Calculated properties

Within r²SCAN with semicore states, an O atom (bonded to 1 In, 2 Ga and 1 Zn at 1.84 to 2.43 Å) in amorphous InGaZnO4 (cooled at 3 K/ps) (defect-free, quenched sample 4) (remark: such values missed their lab check; a learned potential made the glass) is found to have a quadrupole coupling C_Q of ¹⁷O of 3.56 MHz.